optB88-vdW//rev-vdW-DF2 gives the reaction Ru(EtCp)2* → Ru(EtCp)* + (EtCp)* on Ru(10-15) precovered with 1.2 (EtCp) per nm² (supercell area of 1.69 nm²) (remark: the same calculation in rev-vdW-DF2 missed its lab check on clean surfaces' barriers) an energy of the transition state relative to the gas-phase reactant of -2.28 eV and an energy of the transition state less that on the clean surface, both relative to the gas of 0.58 eV.